First-principles data

NiSi(010) surface step CH3N(CH3)CH2C(CH3)O(ad) → CH3N(CH3)CH2C(CH2)O(ad) + H(ad) (Ni/Si-terminated, cell edges b < a < c) by RPBE//rev-vdW-DF2 -> Ea from the adsorbed reactant 1.40 eV, transition-state level on the energy profile, with the gas-phase reactant as zero 0.22 eV
interphase-boundary diffusion of Zr along the coincidence-matched Cu(111)/Ti(0001) interface, 4:3 lattice match, 30° rotation, strains of -0.6% and -0.6% in Ti by RPBE (remark: the same calculation in r2SCAN missed its lab check; an idealized interface) -> relative energy of substitutional Zr, referenced to the most stable Zr state there 0.00 eV, relative stability of the Zr_Cu–V_Cu pair (energy above the most stable Zr state there) 0.35 eV, excess energy of interstitial or interstitialcy Zr over the most favorable Zr state there 0.49 eV
HI adsorbed on Mo(110) already carrying 2.7 CH2CHCH2 adsorbates per square nanometre, supercell area of 1.12 nm² by rev-vdW-DF2 (remark: this method missed its lab check on clean surfaces) -> surface binding energy of the adsorbate, Eb (negative if bound) -0.81 eV
transition state of the gas-phase oxidative addition Rh(C2H4)2(acac) + SiH2Cl2 → Rh(SiH2Cl)(C2H4)2(acac)Cl, singlet path; acac: acetylacetonate by ωB97X-D3(BJ) -> imaginary frequency ν‡ (absolute value) 92 cm-1, total Hirshfeld charge of the reactant 1 fragment 0.23 e
interstitial H at the Σ5 (310)[001] symmetric tilt grain boundary in θ-CuAl2, 1.1 solute atoms/nm² by PBEsol + Landauer transport (remark: the same calculation in r2SCAN missed its lab check on pure metals' clean boundaries; may include another fault beside the boundary; the solute hardly binds there; the solute's site lies off the boundary plane; may not be converged) -> ΔRA relative to the clean boundary 0.037 fΩ m², resistance-area product 0.484 fΩ m², average probability of electron reflection 31.7 %, specific Landauer conductance (per unit area) 0.6539 ×10¹⁵ S/m²
beta-silicon nitride, Na(i) center, net charge +1 e by HSE06 (partly with r²SCAN force constants) + T-matrix (remark: not checked against measurements; the defect's scattering is probably a little low; a charged defect's resonance can depend on the cell's size; this method makes the pure crystal's conductivity far too high; rough, as an atom is too loosely held to be harmonic) -> lowest resonant phonon-scattering frequency, sharp or broad, from the scattering phase shifts 0.84 THz
tetragonal iridium dioxide (IrO2) (P42/mnm, tetragonal), V_Ir–N complex, N (1 O neighbours), off-lattice host O, energy incl. vacancy formation, μ_N referenced to N2 gas, μ_Ir to pure Ir by RPBE on rescaled r²SCAN geometries (remark: not checked against measurements) -> solution energy E_sol excluding zero-point energy 3.89 eV, solution energy including r2SCAN zero-point energy 3.97 eV
non-crystalline Ga-Zn oxide of metal composition Ga:Zn = 2:1, O atom (bonded to 2 Ga and 1 Zn; 3.09 Å from the defect) at interstitial H (charge -1; as a hydroxyl; nearest metals Ga at 2.5 Å, Zn at 2.5 Å, Zn at 2.5 Å, Ga at 3.0 Å and Ga at 3.0 Å) by LAK on r²SCAN geometries (remark: such values missed their lab check; a learned potential made the glass; metals trap two of the electrons; includes a lasting rearrangement of the glass) -> ¹⁷O quadrupolar coupling constant C_Q 4.91 MHz
dissociation of adsorbed CH3CHO into adsorbed CH3CO and H on Pt(111) by RPBE//rev-vdW-DF2 -> transition-state level on the energy profile, with the gas-phase reactant as zero 0.47 eV
pre-reactive complex for the protonolysis reaction PtCl2(CO)2 + CH3SH → Pt(CH3S)Cl(CO)2 + HCl in the gas phase, spin multiplicity 1 by ωB97X-D3(BJ) -> entropy change from the isolated reactants at 298 K and 1 bar -139.9 J/(mol K), total Hirshfeld charge of the reactant 1 fragment -0.02 e
cubic nickel monoaluminide (NiAl) (Pm-3m, cubic), under [100] uniaxial compressive stress by r²SCAN (remark: past the first instability in r2SCAN) -> E_strain at 10% compressive strain 67.2 meV atom⁻¹
gaseous InH(NEt2), name: (diethylamido)hydridoindium by G0W0@ωB97X-D3(BJ)//ωB97X-D3(BJ) (remark: not checked against measurements) -> ionisation energy of occupied level 1, counted from the highest, degenerate levels grouped 7.5 eV, ionisation energy of occupied level 2, counted from the highest, degenerate levels grouped 7.9 eV, ionisation energy of occupied level 3, counted from the highest, degenerate levels grouped 10.1 eV, ionisation energy of occupied level 4, counted from the highest, degenerate levels grouped 10.7 eV, ionisation energy of occupied level 5, counted from the highest, degenerate levels grouped 12.0 eV, ionisation energy of occupied level 6, counted from the highest, degenerate levels grouped 12.3 eV
cubic equiatomic iron-cobalt (CoFe) (Pm-3m, cubic), under (110)[001] shear, all other stress components relaxed by PBEsol -> true shear stress τ at γ = 1.4% 2.04 GPa, true shear stress τ at γ = 3.5% 5.06 GPa, true shear stress τ at γ = 7% 9.79 GPa, true shear stress τ at γ = 10.5% 13.8 GPa, true shear stress τ at γ = 14% 16.9 GPa, true shear stress τ at γ = 17.5% 19.0 GPa
second transition state in the aqueous cleavage of the Si-N bond of Si(OH)3-NHSi(OH)3 (a cluster model of silicon nitride) by two HF, 3 further explicit waters, etchant at 1 mol/L, its parts already together, associative path; at this point: Si-N breaks by ωB97M-V/SMD//B3LYP-D4 -> Wiberg bond order between the central Si and the leaving N 0.24, q_IAO(central Si) 1.93 e, partial charge on the leaving nitrogen from intrinsic atomic orbital analysis -1.00 e
an adlayer of PF3 on Al-terminated Ni2Al3(10-11), 1.21 nm² cell by rev-vdW-DF2 (remark: at best metastable in rev-vdW-DF2) -> Φ at 2.5 adsorbates per nm² 5.04 eV, Bader net charge per adsorbed species (mean) at 2.5/nm² -1.85 e, Φ at 3.3 adsorbates per nm² 5.42 eV, Bader net charge per adsorbed species (mean) at 3.3/nm² -1.71 e
interstitial hydrogen close to the interface of o-HfO2(100) with amorphous SiO2, distance to interface 1 = 0.7 Å, in a-SiO2, CN(O) = 1 at q = +1, CN(Si) = 1 at q = -1 by r²SCAN (remark: one site in one model; the same calculation in HSE06 missed its lab check) -> thermodynamic transition level (+1/-1) with respect to the valence band maximum of orthorhombic HfO2 3.20 eV
amorphous InGaZnO_x (In/Ga/Zn molar ratio 2/3/1), Ga atom (with a share of the trapped electrons; neighbours O at 1.87, 1.89 and 1.91 Å; nearest metal In at 2.62 Å; 1.72 Å from the defect) at an O vacancy holding one H (charge -1; as H on metal; the missing O was bonded to 1 In and 2 Ga; nearest metals Ga at 1.7 Å, In at 1.8 Å, Ga at 2.1 Å, Ga at 3.0 Å and Ga at 3.5 Å) by LAK ΔSCF on r²SCAN geometries (remark: not checked against measurements; a learned potential made the glass; the structure isn't a minimum in HSE06; metals trap two of the electrons, and in HSE06 such forms are almost never as stable as charge +1; includes a lasting rearrangement of the glass; without the cell's charged background, about 0.2 eV higher per unit of positive charge) -> gallium 2p core-level binding energy minus its mean value in the film without defects -0.51 eV
bare Au(111), ordered monolayer of the amine C8H19N (R-NH2 → RNH2*, R = octyl), 4.58 molecules per nm², 1 per cell by optB88-vdW on rev-vdW-DF2 geometries (remark: this kind of calculation missed its lab check; such changes were mostly too negative; noisy by about 0.05 eV; without the herringbone reconstruction) -> work function difference (coated minus uncoated) -2.76 eV
single HF molecule on suspended graphene with a two-atom vacancy surrounded by 4 N dopants substituting the rim carbons, physically adsorbed by r²SCAN+rVV10 -> largest shift in position of a sheet atom 0.07 Å, total spin moment Ms 0.00 Bohr magnetons
HCOO coadsorbed with acac on Ru(0001) (acac preadsorbed at 2.5 nm⁻²), 1.59 nm² cell, acac: acetylacetonate by rev-vdW-DF2 -> net QTAIM charge on the adsorbate -0.64 e, work-function difference between the surface with and without the adsorbate -0.17 eV, top harmonic vibrational frequency of the adsorbed species 2908 cm-1
Mg/Ti co-substituted AlN in the layered hexagonal phase, kept flat, with cation-site fractions of 8.33% and 8.33%, respectively, in-plane cell vectors of the wurtzite phase's (0001) plane scaled by +2% biaxial strain, one special quasi-random Al40Mg4Ti4N48 cell by LDA (remark: not checked against measurements) -> lattice constant a 3.193 Å, unit-cell parameter c 4.265 Å
non-crystalline Ga-Zn oxide of metal composition Ga:Zn = 1:1, H atom (of a hydroxyl; nearest O at 0.984 and 1.83 Å; its O has Ga at 1.85 Å (which has 4 O), Zn at 1.97 Å (4 O)) at interstitial H (charge +1; as a hydroxyl; nearest metals Ga at 2.4 Å, Zn at 2.5 Å, Ga at 2.6 Å, Zn at 3.1 Å and Zn at 3.1 Å) by LAK on r²SCAN geometries (remark: such values missed their lab check, which had only other elements; a learned potential made the glass; includes a lasting rearrangement of the glass) -> ²H C_Q 0.231 MHz, EFG asymmetry parameter η 0.09
hydroxylated bixbyite Y2O3(111) surface bearing 3.1 bridging OH/nm², after 2.1 OH/nm² were substituted by Br, removal of one surface atom as YBr3(g), 1.94 nm² supercell by RPBE//r²SCAN+rVV10 (remark: not checked against measurements; an upper bound) -> E_removal (easiest site found, any ligands from the surface) 9.07 eV
2H-WS2 (P63/mmc) with Sn on 4.17% of the W sites (7.7×10²⁰ cm⁻³), bulk layered crystal, periodic array of neutral dopants, at the undoped r2SCAN+rVV10 lattice, no spin-orbit coupling by r²SCAN on r²SCAN+rVV10 geometries (remark: not checked against measurements; its carriers are neither clearly free nor bound) -> shift on doping of the fourth-lowest level into which the conduction band edge splits 0.193 eV, spectral weight of the fourth-lowest split conduction-band-edge level 22 %, shift on doping of the fifth-lowest level into which the conduction band edge splits 0.367 eV, spectral weight of the fifth-lowest level into which the conduction band edge splits 7 %
gaseous AlCp, name: (cyclopentadienyl)aluminium by G0W0@ωB97X-D3(BJ)//ωB97X-D3(BJ) (remark: not checked against measurements) -> ionisation energy of occupied level 8, counted from the highest, degenerate levels grouped 22.8 eV, ionisation energy of occupied level 9, counted from the highest, degenerate levels grouped 27.4 eV
monoclinic hafnium dioxide (P21/c, monoclinic), H(i)–V(O) pair, O site surrounded by 3 Hf atoms averaging 2.08 Å away, m_tot(q = 0) = 1 μB, m_tot(q = -1) = 0 μB, q = -1 not in its ground-state configuration by r²SCAN (remark: one charge is never the lowest (negative U); one vibration describes it poorly; from an extrapolated curve; such values missed their lab check) -> electron–phonon coupling strength (Huang–Rhys factor) in charge state -1, from the geometry of charge state 0 14
amorphous In-Zn oxide (In:Zn = 1:2), Zn atom (bonded to 4 O at 1.92 to 2.05 Å), defect-free, quenched sample 6 by LAK on r²SCAN geometries (remark: such values missed their lab check; a learned potential made the glass; the sign means little, as η is near 1) -> ⁶⁷Zn quadrupole coupling C_Q (eQV_zz/h) 16.2 MHz
gaseous N2H4, name: hydrazine by binary-encounter-Bethe (BEB) theory on G0W0 levels//ωB97X-D3(BJ) (remark: not checked against measurements) -> total ionization cross section at an incident electron energy of 100 eV 5.61 Å², total ionization cross section at an incident electron energy of 200 eV 4.56 Å², total ionization cross section at an incident electron energy of 500 eV 2.72 Å², total ionization cross section at an incident electron energy of 1000 eV 1.66 Å²
non-crystalline In-Ga oxide of metal composition In:Ga = 1:1, In atom (bonded to 6 O; to 5 O without the defect; 3.62 Å from the defect) at an O vacancy (charge +2; the missing O was bonded to 3 In and 1 Ga; nearest metals In at 2.4 Å, In at 2.4 Å, Ga at 2.5 Å, In at 2.6 Å and Ga at 3.1 Å) by HSE06 on r²SCAN geometries (remark: such values missed their lab check, which had only other elements; a learned potential made the glass; includes a lasting rearrangement of the glass) -> QCC C_Q for In-115 296 MHz
gas-phase Rh(CH3)F5···Al(CH3)3 adduct formed prior to ligand exchange to Rh(CH3)2F4 and Al(CH3)2F, quartet spin state by ωB97M-V//ωB97X-D3(BJ) (remark: not checked against measurements; a species has a lower, rearranged form; a species is a high-lying quartet, not what would really form) -> ΔH_298 with respect to the isolated reactants -407.1 kJ/mol
formation of CHOH* and O* from HCOOH* on the Rh(211) slab with Cp preadsorbed at a surface density of 1.7 nm⁻², supercell area of 1.78 nm² by r²SCAN+rVV10//rev-vdW-DF2 (remark: the same calculation in rev-vdW-DF2 missed its lab check on clean surfaces' barriers; the barrier may be too high, as the path starts above the reactants' lowest state; the search may have missed a lower arrangement of the layer; any barrier to entering the layer is left out; the slab's lower magnetic state isn't used) -> transition-state level on the energy profile, with the gas-phase reactant as zero -0.11 eV
Mo–O bond cleavage in MoO2(OH)-OMoO2OH (a cluster model of MoO3) by H3PO4 in aqueous solution, extra explicit H2O: 2, etchant: 1 mol/L, path: alternative to lowest found, mechanism: metal binds incoming group first by r²SCAN-D4/SMD//B3LYP-D4 (remark: this method missed its lab check; the metal has fewer neighbors than in many solids, so may react far more easily than its film; the metal may hold too few waters; ωB97M-V's barriers on metals are below measured ones; forms with a further bridge, which can be much lower, were left out) -> Gibbs free energy of activation ΔG‡ at 25 °C for the greatest climb from the reactants or any previously reached minimum 45.0 kJ/mol